Computed values

| Compound | Case | Method | Remark | Segregation energy E_seg, referenced to the lowest-energy site in bulk Ru (negative means segregation is favorable) [eV] |
|---|---|---|---|---|
| interstitial carbon at an asymmetric 70° grain boundary in hexagonal close-packed ruthenium, boundary planes (10 -6 -4 1)/(8 -6 -2 -9) | site ranked 1 of 94 from the most stable by a learned potential, 0.99 solute atoms per nm² | r²SCAN | not checked against measurements | -1.53 |